Simulation summary

* hydrogenated amorphous silicon carbide (SiC:H) with 42% H (modelled as Si40C44H60), reaction Si-Si + CH3OH → Si-OCH3 + H-Si of one molecule with one Si-Si bond, at one 2.39 Å bond picked for a low transition state, with the attacked Si bonded to 2 C and 2 Si, and the leaving Si to 1 H, 2 C and 1 Si at angles of 98°, 116° and 116° to the bond, at the transition state: r²SCAN+rVV10 (remark: the glass is a bond-switching model) Bader charge of the attacked Si 1.85 e, Bader charge of the leaving Si 1.76 e, Bader charge of the molecule's O -1.29 e, Bader charge of the transferred H 0.41 e
* hydrogenated amorphous SiCN with 21 atomic percent hydrogen (simulated as Si46N32C26H28), reaction Si-H + HBr → Si-Br + H2 of one molecule with one Si-H bond, at one 1.49 Å bond picked for a low transition state, with the attacked Si bonded to 1 H and 3 C, and the leaving H to 1 Si, before the molecule comes: r²SCAN+rVV10 (remark: the glass is a bond-switching model) Bader charge of the attacked Si 2.72 e, Bader charge of the leaving H -0.67 e
* a-HfSiO4, reaction Si-O + CH3OH → Si-OCH3 + H-O of one molecule with one Si-O bond, at one Si–O bond, 1.6 Å long, picked to give a low transition state, the attacked Si bound to 4 O and the leaving O bound to 1 Si and 1 Hf at 151° to the bond, once reacted: r²SCAN+rVV10 (remark: a learned potential made the glass; other bonds change too; the attacked bond doesn't fully break) Bader charge of the attacked Si 3.23 e, Bader charge of the leaving O -1.41 e, Bader charge of the molecule's O -1.36 e, Bader charge of the transferred H 0.64 e
* amorphous SiO2 (OH/Si = 1/6, modeled as Si36O75H6), reaction Si-O + H2S → Si-SH + H-O of one molecule with one Si-O bond, pre-reaction complex at one 1.63 Å bond chosen for a low-energy transition state, attacked Si bonded to 4 O, leaving O bonded to 2 Si, Si–O–Si angle 136°: r²SCAN+rVV10 (remark: the glass is a bond-switching model) Bader charge of the attacked Si 3.26 e, Bader charge of the leaving O -1.63 e, Bader charge of the molecule's S 0.07 e, Bader charge of the transferred H -0.01 e
* FSG (SiOF) with 7 at.% F (modeled as Si36F8O68), reaction Si-O + HBr → Si-Br + H-O of one molecule with one Si-O bond, at one 1.59 Å bond picked as typical, with the attacked Si bonded to 1 F and 3 O, and the leaving O to 2 Si at an angle of 153° to the bond, at the transition state: r²SCAN+rVV10 (remark: the glass is a bond-switching model; the attacked bond doesn't fully break) Bader charge of the attacked Si 3.17 e, Bader charge of the leaving O -1.53 e, Bader charge of the molecule's Br -0.66 e, Bader charge of the transferred H 0.68 e
* densified SiO2 glass, reaction Si-O + NH3 → Si-NH2 + H-O of one molecule with one Si-O bond, reactant geometry with the molecule by one typical bond, r(Si–O) = 1.61 Å, θ(Si–O–Si) = 148°, CN(attacked Si) = 4 O, CN(leaving O) = 2 Si: r²SCAN+rVV10 (remark: the glass is a bond-switching model) Bader charge of the attacked Si 3.28 e, Bader charge of the leaving O -1.64 e, Bader charge of the molecule's N -1.20 e, Bader charge of the transferred H 0.40 e
* amorphous Hf2Si2O5N2, reaction Si-O + NH3 → Si-NH2 + H-O of one molecule with one Si-O bond, at one 1.6 Å bond picked as typical, with the attacked Si bonded to 2 O and 2 N, and the leaving O to 1 Si and 2 Hf at angles of 94° and 154° to the bond, before the molecule comes: r²SCAN+rVV10 (remark: a learned potential made the glass) Bader charge of the attacked Si 3.17 e, Bader charge of the leaving O -1.51 e
* a-Si2N2O, reaction Si-N + HCl → Si-Cl + H-N of one molecule with one Si-N bond, product, representative 1.76 Å bond, attacked Si with 1 O + 3 N neighbours, leaving N with 3 Si neighbours at 134° and 139° to the bond: r²SCAN+rVV10 (remark: a learned potential made the glass) Bader charge of the attacked Si 3.05 e, Bader charge of the leaving N -1.96 e, Bader charge of the molecule's Cl -0.76 e, Bader charge of the transferred H 0.42 e
* a-Si:H with 10 at.% H (H12Si108 model), reaction Si-Si + H2S → Si-SH + H-Si of one molecule with one Si-Si bond, at one 2.29 Å bond picked as typical, with the attacked Si bonded to 1 H and 3 Si, and the leaving Si to 4 Si at angles of 103°, 113° and 123° to the bond, at the transition state: r²SCAN+rVV10 (remark: a learned potential made the glass; the attacked bond doesn't fully break) Bader charge of the attacked Si 0.56 e, Bader charge of the leaving Si -0.22 e, Bader charge of the molecule's S -0.42 e, Bader charge of the transferred H -0.18 e
* Si-rich hydrogenated amorphous silicon nitride (a-SiN:H, 13 at.% H, Si52N56H16 supercell), reaction Si-H + HCl → Si-Cl + H2 of one molecule with one Si-H bond, at one 1.49 Å bond picked as typical, with the attacked Si bonded to 1 H, 1 N and 2 Si, and the leaving H to 1 Si, with the molecule beside it, before it reacts: r²SCAN+rVV10 (remark: the glass is a bond-switching model) Bader charge of the attacked Si 1.50 e, Bader charge of the leaving H -0.65 e, Bader charge of the molecule's Cl -0.39 e, Bader charge of the transferred H 0.36 e
* PSG with a 1:8 P:Si atomic ratio (modeled as Si32P4O74), reaction Si-O + H2S → Si-SH + H-O of one molecule with one Si-O bond, reactant geometry with the molecule by one typical bond, r(Si–O) = 1.62 Å, θ(Si–O–Si) = 148°, CN(attacked Si) = 4 O, CN(leaving O) = 2 Si: r²SCAN+rVV10 (remark: the glass is a bond-switching model) Bader charge of the attacked Si 3.27 e, Bader charge of the leaving O -1.65 e, Bader charge of the molecule's S 0.09 e, Bader charge of the transferred H -0.02 e
* amorphous Si28B6P4O75 (BPSG, 3 B : 2 P : 14 Si), reaction Si-O + H2S → Si-SH + H-O of one molecule with one Si-O bond, at one 1.66 Å bond picked for a low transition state, with the attacked Si bonded to 4 O, and the leaving O to 1 P and 1 Si at an angle of 123° to the bond, at the transition state: r²SCAN+rVV10 (remark: the glass is a bond-switching model; other bonds change too) Bader charge of the attacked Si 3.14 e, Bader charge of the leaving O -1.49 e, Bader charge of the molecule's S -0.13 e, Bader charge of the transferred H 0.14 e
* H-free amorphous silicon oxycarbide with 9 at.% C (Si42C10O64 model), reaction Si-C + HBr → Si-Br + H-C of one molecule with one Si-C bond, at one 1.97 Å bond picked for a low product, with the attacked Si bonded to 3 O and 1 C, and the leaving C to 4 Si at angles of 100°, 110° and 111° to the bond, at the transition state: r²SCAN+rVV10 (remark: the glass is a bond-switching model; other bonds change too; the highest of 2 saddles; a higher saddle may lie on the way) Bader charge of the attacked Si 3.04 e, Bader charge of the leaving C -2.66 e, Bader charge of the molecule's Br -0.66 e, Bader charge of the transferred H 0.67 e
* SiOCN (amorphous, 11 at% H, model formula Si40O40N18C10H14), reaction Si-C + CH3OH → Si-OCH3 + H-C of one molecule with one Si-C bond, at one 1.91 Å bond picked for a low transition state, with the attacked Si bonded to 1 O and 3 C, and the leaving C to 4 Si at angles of 106°, 107° and 122° to the bond, at the transition state: r²SCAN+rVV10 (remark: the glass is a bond-switching model) Bader charge of the attacked Si 2.90 e, Bader charge of the leaving C -2.53 e, Bader charge of the molecule's O -1.30 e, Bader charge of the transferred H 0.39 e
* amorphous SiOₓ with x = 1.75 (modelled as Si40O70), reaction Si-Si + HCl → Si-Cl + H-Si of one molecule with one Si-Si bond, at one 2.34 Å bond picked as typical, with the attacked Si bonded to 3 O and 1 Si, and the leaving Si to 3 O and 1 Si at angles of 102°, 115° and 120° to the bond, at the transition state: r²SCAN+rVV10 (remark: the glass is a bond-switching model; other bonds change too; the highest of 2 saddles) Bader charge of the attacked Si 3.08 e, Bader charge of the leaving Si 3.04 e, Bader charge of the molecule's Cl -0.60 e, Bader charge of the transferred H -0.68 e
* amorphous porous organosilicate (SiCOH) with a 2:3 molar ratio of methyl groups to silicon (Si27C18O45H54 structural model), reaction Si-CH3 + H2S → Si-SH + CH4 of one molecule with one Si-CH3 bond, one reaction site chosen for a low transition state (1.84 Å bond, attacked Si with 3 O and 1 C nearest neighbors, leaving C with 3 H and 1 Si at 111°, 111° and 111° to the bond), evaluated in the pre-reaction complex: r²SCAN+rVV10 (remark: the glass is a bond-switching model) Bader charge of the attacked Si 3.16 e, Bader charge of the leaving C -0.70 e, Bader charge of the molecule's S 0.02 e, Bader charge of the transferred H -0.02 e